Calculated properties

Within DFT-HSE06, Pb on Zr's site in monoclinic ZrO2 (space group P21/c) (net spin 1 μB at charge +1 and 0 μB at charge 0) (remark: from an extrapolated curve; such values missed their lab check) is found to have a relaxation energy (charge +1, from the geometry of charge 0) of 1.07 eV and a Huang Rhys factor (charge +1, from the geometry of charge 0) of 28. Boron on the tellurium site (B_Te) in Bi3SbTe6 (space group R-3m) (ordered-alloy cell, site 3a, Bi coordination number 6, mean interatomic distance to these Bi atoms 3.26 Å) was studied in r²SCAN+rVV10 with HSE06 band edges (remark: an unsure finite-size correction; unreliable, as a larger cell changes the relaxation energy greatly; this method missed its lab check on levels), where its relaxation energy (electron capture at charge +5) equals 0.11 eV and its mean phonon energy (electron capture at charge +5) equals 11 meV. Within DFT-HSE06, a pair made of barium on the hafnium site and an oxygen-site vacancy (Ba_Hf–V_O) in monoclinic hafnia (space group P2_1/c) (O site, CN = 3 (Hf), d_avg = 2.08 Å, M = 1 μB (q = -1), 0 μB (q = -2)) (remark: such values missed their lab check) is found to have a relaxation energy (charge -1, from the geometry of charge -2) of 0.96 eV, a Huang Rhys factor (charge -1, from the geometry of charge -2) of 29, an effective phonon energy (charge -1, along the -1/-2 configuration coordinate) of 26 meV, a relaxation energy (charge -2, from the geometry of charge -1) of 0.87 eV, a Huang Rhys factor (charge -2, from the geometry of charge -1) of 27 and an effective phonon energy (charge -2, along the -1/-2 configuration coordinate) of 24 meV. The hydrogen interstitial (H_i) in bromellite (beryllia) (net magnetization 0 μB (q = +1), 1 μB (q = 0), metastable geometry for q = 0) was studied in DD-r²SCAN (remark: one charge is never the lowest (negative U); such values missed their lab check), where its relaxation energy (charge +1, from the geometry of charge 0) equals 3.85 eV, its Huang Rhys factor (charge +1, from the geometry of charge 0) equals 36, its effective phonon energy (charge +1, along the +1/0 configuration coordinate) equals 106 meV, its relaxation energy (charge 0, from the geometry of charge +1) equals 3.16 eV, its Huang Rhys factor (charge 0, from the geometry of charge +1) equals 36 and its effective phonon energy (charge 0, along the +1/0 configuration coordinate) equals 85 meV. Within DFT-HSE06, a pair made of a platinum substitutional and the lithium interstitial (Pt_Si–Li_i) in silicon-I (spin state with total moment 1 μB for defect charge 0 and 2 μB for defect charge -1) (remark: the spin is unsure; such values missed their lab check) is found to have a relaxation energy (charge 0, from the geometry of charge -1) of 0.11 eV, a Huang Rhys factor (charge 0, from the geometry of charge -1) of 5.1, an effective phonon energy (charge 0, along the 0/-1 configuration coordinate) of 21 meV, a relaxation energy (charge -1, from the geometry of charge 0) of 0.11 eV, a Huang Rhys factor (charge -1, from the geometry of charge 0) of 5.3 and an effective phonon energy (charge -1, along the 0/-1 configuration coordinate) of 20 meV. Sb on Al's site in rhombohedral LaAlO3 (space group R-3c) (net spin 0 μB at charge +2 and 1 μB at charge +1) was studied in DFT-r2SCAN (remark: one charge is never the lowest (negative U); from an extrapolated curve; such values missed their lab check), where its relaxation energy (charge +1, from the geometry of charge +2) equals 1.51 eV and its Huang Rhys factor (charge +1, from the geometry of charge +2) equals 23. Within DFT-HSE06, Sc on Ce's site in ceria (CeO2) (space group Fm-3m) (net spin 3 μB at charge +2 and 2 μB at charge +1) (remark: the same atoms are lower as another defect; from an extrapolated curve; such values missed their lab check) is found to have a relaxation energy (charge +2, from the geometry of charge +1) of 0.96 eV and a Huang Rhys factor (charge +2, from the geometry of charge +1) of 28. Within DFT-HSE06, a pair made of a silicon-site vacancy and the hydrogen interstitial (V_Si–H_i) in β-silicon nitride (net magnetization 0 μB (q = -1), 1 μB (q = -2), metastable geometry for q = -2) (remark: a lower electronic state was found; one charge is never the lowest (negative U); such values missed their lab check) is found to have a relaxation energy (charge -1, from the geometry of charge -2) of 2.45 eV and a relaxation energy (charge -2, from the geometry of charge -1) of 3.05 eV. A pair made of a silicon-site vacancy and the hydrogen interstitial (V_Si–H_i) in zinc-blende Si0.5Ge0.5 (ordered alloy, total magnetic moment 0 μB for q = +1 and 1 μB for q = 0) was studied in DFT-HSE06 (remark: such values missed their lab check), where its relaxation energy (charge +1, from the geometry of charge 0) equals 0.12 eV, its Huang Rhys factor (charge +1, from the geometry of charge 0) equals 9.7, its effective phonon energy (charge +1, along the +1/0 configuration coordinate) equals 13 meV, its relaxation energy (charge 0, from the geometry of charge +1) equals 0.14 eV, its Huang Rhys factor (charge 0, from the geometry of charge +1) equals 11 and its effective phonon energy (charge 0, along the +1/0 configuration coordinate) equals 13 meV. Titanium on the tungsten site (Ti_W) in 2H-tungsten disulphide (space group P6_3/mmc) (spin state with total moment 1 μB for defect charge -1 and 0 μB for defect charge -2) was studied in HISS (remark: an unsure charge correction; such values missed their lab check), where its relaxation energy (charge -1, from the geometry of charge -2) equals 0.03 eV, its Huang Rhys factor (charge -1, from the geometry of charge -2) equals 1.2, its effective phonon energy (charge -1, along the -1/-2 configuration coordinate) equals 21 meV, its relaxation energy (charge -2, from the geometry of charge -1) equals 0.03 eV, its Huang Rhys factor (charge -2, from the geometry of charge -1) equals 1.3 and its effective phonon energy (charge -2, along the -1/-2 configuration coordinate) equals 22 meV. A pair made of lithium on the zinc site and nitrogen on the oxygen site (Li_Zn–N_O) in IGZO (space group P2/m) (cation-ordered structure, O site coordinated by 2 Ga + 2 Zn, average distance 1.99 Å, total magnetic moment 1 μB for q = +3 and 2 μB for q = +2, metastable configuration for q = +2) was studied in DFT-HSE06 (remark: one charge is never the lowest (negative U); from an extrapolated curve; such values missed their lab check), where its relaxation energy (charge +2, from the geometry of charge +3) equals 1.14 eV and its Huang Rhys factor (charge +2, from the geometry of charge +3) equals 39. Within DFT-HSE06, zirconium on the scandium site (Zr_Sc) in bixbyite scandia (Sc site, CN = 6 (O), d_avg = 2.12 Å, M = 0 μB (q = +1), 1 μB (q = 0)) (remark: one charge is never the lowest (negative U); such values missed their lab check) is found to have a relaxation energy (charge +1, from the geometry of charge 0) of 1.35 eV, a Huang Rhys factor (charge +1, from the geometry of charge 0) of 29, an effective phonon energy (charge +1, along the +1/0 configuration coordinate) of 41 meV, an effective phonon energy (charge 0, along the +1/0 configuration coordinate) of 38 meV and an emission width at 0 K (hole capture at charge 0) of 0.62 eV. A pair made of antisite silicon on the carbon sublattice and the oxygen interstitial (Si_C–O_i) in 4H-silicon carbide (at the k site of the C sublattice, magnetization 0 μB (charge state +2) and 1 μB (charge state +1), metastable geometry in charge state +2) was studied in DFT-HSE06 (remark: one charge is never the lowest (negative U); such values missed their lab check), where its relaxation energy (charge +2, from the geometry of charge +1) equals 1.32 eV, its Huang Rhys factor (charge +2, from the geometry of charge +1) equals 31, its effective phonon energy (charge +2, along the +2/+1 configuration coordinate) equals 40 meV, its relaxation energy (charge +1, from the geometry of charge +2) equals 1.06 eV, its Huang Rhys factor (charge +1, from the geometry of charge +2) equals 27 and its effective phonon energy (charge +1, along the +2/+1 configuration coordinate) equals 37 meV. Palladium on the aluminum site (Pd_Al) in wurtzite aluminum nitride (spin state with total moment 2 μB for defect charge +1 and 3 μB for defect charge 0) was studied in DD-r²SCAN (remark: such values missed their lab check), where its relaxation energy (charge +1, from the geometry of charge 0) equals 0.64 eV, its Huang Rhys factor (charge +1, from the geometry of charge 0) equals 14, its effective phonon energy (charge +1, along the +1/0 configuration coordinate) equals 37 meV, its relaxation energy (charge 0, from the geometry of charge +1) equals 0.71 eV, its Huang Rhys factor (charge 0, from the geometry of charge +1) equals 15 and its effective phonon energy (charge 0, along the +1/0 configuration coordinate) equals 38 meV. Within DD-RSH-CAM, interstitial Ni in zinc-blende InP (space group F-43m) (remark: a lower state may be missing; unreliable, as a larger cell changes the relaxation energy greatly; this method missed its lab check on levels) is found to have a relaxation energy (electron capture at charge +2) of 0.19 eV. Within DFT-r2SCAN, a zirconium-site vacancy (V_Zr) in zircon (ZrSiO4) (spin state with total moment 1 μB for defect charge -1 and 0 μB for defect charge -2) (remark: one charge is never the lowest (negative U); from an extrapolated curve; such values missed their lab check) is found to have a relaxation energy (charge -1, from the geometry of charge -2) of 0.60 eV and a Huang Rhys factor (charge -1, from the geometry of charge -2) of 13. Tellurium on the oxygen site (Te_O) in alpha-aluminum oxide (space group R-3c) (net magnetization 1 μB (q = +3), 0 μB (q = +2), metastable geometry for q = +2) was studied in HISS (remark: one charge is never the lowest (negative U); such values missed their lab check), where its relaxation energy (charge +3, from the geometry of charge +2) equals 1.66 eV, its Huang Rhys factor (charge +3, from the geometry of charge +2) equals 40, its effective phonon energy (charge +3, along the +3/+2 configuration coordinate) equals 35 meV, its relaxation energy (charge +2, from the geometry of charge +3) equals 1.67 eV, its Huang Rhys factor (charge +2, from the geometry of charge +3) equals 45 and its effective phonon energy (charge +2, along the +3/+2 configuration coordinate) equals 30 meV. Within DD-r²SCAN, a nitrogen-site vacancy (V_N) in boron nitride (space group F-43m) (spin state with total moment 1 μB for defect charge +2 and 0 μB for defect charge +1) (remark: such values missed their lab check) is found to have a relaxation energy (charge +2, from the geometry of charge +1) of 1.12 eV, a Huang Rhys factor (charge +2, from the geometry of charge +1) of 12, an effective phonon energy (charge +2, along the +2/+1 configuration coordinate) of 89 meV, a relaxation energy (charge +1, from the geometry of charge +2) of 1.04 eV, a Huang Rhys factor (charge +1, from the geometry of charge +2) of 11 and an effective phonon energy (charge +1, along the +2/+1 configuration coordinate) of 88 meV. Within DFT-HSE06, hafnium on the yttrium site (Hf_Y) in bixbyite yttria (Y site, CN = 6 (O), d_avg = 2.28 Å, M = 0 μB (q = +1), 1 μB (q = 0), metastable at q = +1) (remark: such values missed their lab check) is found to have a relaxation energy (charge +1, from the geometry of charge 0) of 1.33 eV, a Huang Rhys factor (charge +1, from the geometry of charge 0) of 35, an effective phonon energy (charge +1, along the +1/0 configuration coordinate) of 33 meV and an effective phonon energy (charge 0, along the +1/0 configuration coordinate) of 32 meV. Within DFT-HSE06, a zinc-site vacancy (V_Zn) in zinc-blende ZnTe (spin state with total moment 0 μB for defect charge 0 and 1 μB for defect charge -1) (remark: the spin is unsure; from an extrapolated curve; such values missed their lab check) is found to have a relaxation energy (charge 0, from the geometry of charge -1) of 0.80 eV. Iridium on the gallium site (Ir_Ga) in ordered Ga0.5Al0.5Sb (space group P-4m2) (atomically ordered alloy) was studied in r²SCAN+rVV10 with HSE06 band edges (remark: a lower state may be missing; unreliable, as a larger cell changes the relaxation energy greatly), where its relaxation energy (electron capture at charge +1) equals 0.19 eV and its mean phonon energy (electron capture at charge +1) equals 15 meV. Within DFT-r2SCAN, copper on the tin site (Cu_Sn) in rutile stannic oxide (space group P4_2/mnm) (spin state with total moment 3 μB for defect charge 0 and 2 μB for defect charge -1) (remark: the spin is unsure; from an extrapolated curve; such values missed their lab check) is found to have a relaxation energy (charge 0, from the geometry of charge -1) of 0.33 eV and a Huang Rhys factor (charge 0, from the geometry of charge -1) of 5.4. Zr on Ga's site next to a vacancy of Ga in beta-Ga2O3 (space group C2/m) (on the Ga site with 4 O neighbours at a mean 1.84 Å and the Ga site with 4 O neighbours at a mean 1.84 Å, net spin 1 μB at charge +1 and 2 μB at charge 0, in a metastable form at charge +1) was studied in HISS (remark: it has rearranged away from the named sites; one charge is never the lowest (negative U); may be a broken-symmetry spin state; its two charges lie on unlike sites; from an extrapolated curve; such values missed their lab check), where its relaxation energy (charge +1, from the geometry of charge 0) equals 1.35 eV and its Huang Rhys factor (charge +1, from the geometry of charge 0) equals 39. Al on Si's site next to interstitial F in α-quartz SiO2 (space group P3221) (net spin 0 μB at charge 0 and 1 μB at charge -1) was studied in DFT-HSE06 (remark: the same atoms are lower as another defect; a lower electronic state was found; such values missed their lab check), where its relaxation energy (charge 0, from the geometry of charge -1) equals 2.83 eV and its relaxation energy (charge -1, from the geometry of charge 0) equals 4.86 eV. A pair made of iron on the gallium site and a gallium-site vacancy (Fe_Ga–V_Ga) in wurtzite gallium(III) nitride (space group P6_3mc) (net magnetization 6 μB (q = -2), 5 μB (q = -3), metastable geometry for q = -3) was studied in HISS (remark: the spin is unsure; such values missed their lab check), where its relaxation energy (charge -2, from the geometry of charge -3) equals 0.70 eV, its Huang Rhys factor (charge -2, from the geometry of charge -3) equals 16, its effective phonon energy (charge -2, along the -2/-3 configuration coordinate) equals 39 meV, its relaxation energy (charge -3, from the geometry of charge -2) equals 0.74 eV, its Huang Rhys factor (charge -3, from the geometry of charge -2) equals 16 and its effective phonon energy (charge -3, along the -2/-3 configuration coordinate) equals 43 meV. Mg on Ge's site in α-quartz GeO2 (space group P3121) (net spin 0 μB at charge 0 and 1 μB at charge -1, in a metastable form at charge -1) was studied in DFT-r2SCAN (remark: it has rearranged away from the named sites; such values missed their lab check), where its relaxation energy (charge 0, from the geometry of charge -1) equals 2.19 eV. Tellurium on the oxygen site (Te_O) in bixbyite indium(III) oxide (spin state with total moment 0 μB for defect charge +2 and 1 μB for defect charge +1) was studied in DFT-r2SCAN (remark: one charge is never the lowest (negative U); such values missed their lab check), where its relaxation energy (charge +2, from the geometry of charge +1) equals 1.07 eV, its Huang Rhys factor (charge +2, from the geometry of charge +1) equals 38, its effective phonon energy (charge +2, along the +2/+1 configuration coordinate) equals 25 meV and its effective phonon energy (charge +1, along the +2/+1 configuration coordinate) equals 19 meV. Within DD-r²SCAN, antisite selenium on the zinc sublattice (Se_Zn) in sphalerite zinc(II) selenide (spin state with total moment 0 μB for defect charge 0 and 1 μB for defect charge -1) (remark: a lower electronic state was found; such values missed their lab check) is found to have a relaxation energy (charge 0, from the geometry of charge -1) of 1.02 eV and a relaxation energy (charge -1, from the geometry of charge 0) of 1.09 eV. Iridium on the arsenic site (Ir_As) in monoclinic arsenic selenide (4e site, 3-fold Se coordination, ⟨d⟩ = 2.43 Å) was studied in r²SCAN+rVV10 with HSE06 band edges (remark: a lower state may be missing; unreliable, as a larger cell changes the relaxation energy greatly), where its relaxation energy (hole capture at charge -2) equals 0.56 eV. Within DFT-r2SCAN, an indium substitutional (In_C) in carbon (space group Fd-3m) (spin state with total moment 2 μB for defect charge +1 and 1 μB for defect charge 0) (remark: such values missed their lab check) is found to have a relaxation energy (charge +1, from the geometry of charge 0) of 0.10 eV, a Huang Rhys factor (charge +1, from the geometry of charge 0) of 1.3, an effective phonon energy (charge +1, along the +1/0 configuration coordinate) of 76 meV, a relaxation energy (charge 0, from the geometry of charge +1) of 0.10 eV, a Huang Rhys factor (charge 0, from the geometry of charge +1) of 1.3 and an effective phonon energy (charge 0, along the +1/0 configuration coordinate) of 78 meV. Within HISS, C on O's site in MgO (space group Fm-3m) (net spin 0 μB at charge +6 and 1 μB at charge +5) (remark: it has rearranged away from the named sites; one charge is never the lowest (negative U); an unsure charge correction; such values missed their lab check) is found to have a relaxation energy (charge +6, from the geometry of charge +5) of 2.55 eV, a Huang Rhys factor (charge +6, from the geometry of charge +5) of 36, an effective phonon energy (charge +6, along the +6/+5 configuration coordinate) of 68 meV, a relaxation energy (charge +5, from the geometry of charge +6) of 2.35 eV, a Huang Rhys factor (charge +5, from the geometry of charge +6) of 30 and an effective phonon energy (charge +5, along the +6/+5 configuration coordinate) of 75 meV. Within DD-r²SCAN, sulfur on the oxygen site (S_O) in ordered Hf0.5Zr0.5O2 (space group Pc) (on the O sublattice with 2 Hf and 2 Zr neighbours, average bond length 2.19 Å, total magnetization 1 μB for q = +5 and 0 μB for q = +4, in a metastable structure at q = +4) (remark: it has rearranged away from the named sites; one charge is never the lowest (negative U); an unsure charge correction; a lower structure may be missing; such values missed their lab check) is found to have a relaxation energy (charge +5, from the geometry of charge +4) of 1.58 eV and a relaxation energy (charge +4, from the geometry of charge +5) of 2.38 eV.